Simulation summary

compound, symmetry, method, computed electronic band gap [eV]
KLa2NbO6, C2/m, HSE06, 5.29